Simulation summary

T-phase (P42/nmc) Hf$_{0.5}$Zr$_{0.5}$O$_2$ (112) film with 8 layers of metal ions and vacuum on both sides, Miller indices referred to a 3.6 × 3.6 × 5.2 Å cell, alternating Hf and Zr planes, 2×1 supercell, clean surfaces; r2SCAN+rVV10 (remark: not checked against measurements; it may have no barrier to the lower form; only metastable); surface excess stress parallel to the cell edge of length 10.12 Å (positive values indicate tension) -2.30 N/m; surface stress ⊥ 10.12 Å cell edge (+ tensile, − compressive) 6.21 N/m; magnitude of the surface shear stress along the 10.12 Å cell edge 0.01 N/m